Calculated properties

## ordered Hf0.5Zr0.5O2 (Pc), strontium-carbon pair (Sr(Hf)–C(O)), polar o-phase, alternating Hf/Zr (001) layers, q = -1, 3-coordinate O site, defect point group C1
RPBE at r2SCAN's lattice results
length of the defect's C-O bond: 1.474 Å

## TiSi2(001) (Strukturbericht C54, clean surface), C atom (bonded to O and S, and to Si and Ti of the surface) of intact adsorbed COS, surface concentration Γ = 0.64 nm⁻²
r2SCAN+rVV10 results
remark: the thin slab distorts; the surface is metastable, as it has a lower form; partly dissociated, with a bond stretched by over 18%
length of the C–O bond: 1.31 Å
length of the C–S bond: 1.88 Å
interatomic distance of the C-Si bond (adsorbate to substrate): 1.87 Å
interatomic distance of the C-Ti bond (adsorbate to substrate): 2.20 Å
vertical distance above the highest heavy atom of the adsorbate-free surface: 1.2 Å

## monoclinic HfO2 (P2_1/c), scandium-carbon pair (Sc(Hf)–C(O)), charge state 0, 3-fold coordinated O site, C1 symmetry
PBEsol at r2SCAN's lattice results
length of the defect's C-O bond: 1.377 Å

## clean (001)-oriented monoclinic ZrO2 surface, C atom (in C5H7O2; bonded to O and 2 C; one of 2 alike) of reacted acetylacetone (enol) (split into C5H7O2 (on Zr) and H (on O)), surface concentration Γ = 0.93 nm⁻²
r2SCAN+rVV10 results
remark: the surface is metastable, as it has a lower form; other products may be lower
length of the C–O bond: 1.29 Å
min. C-C bond distance: 1.39 Å
C-C bond length (max): 1.49 Å
vertical distance above the highest heavy atom of the adsorbate-free surface: 2.1 Å

## Ir(111), with a quarter layer of O in fcc hollows (2×2), C atom (in C4CrO4; bonded to O and Cr, and to 2 Ir of the surface) of reacted Cr(CO)6 (split into C4CrO4 (on Ir), CO2 (with O from the slab, with no bond to the surface) and CO (on Ir)), coverage 0.98 per nm²
r2SCAN+rVV10 results
remark: other products may be lower
length of the C–O bond: 1.21 Å
length of the C–Cr bond: 1.88 Å
minimum adsorbate–substrate bond length d(C–Ir): 2.12 Å
maximum C–Ir bond distance to the substrate: 2.53 Å
vertical distance above the highest heavy atom of the adsorbate-free surface: 0.6 Å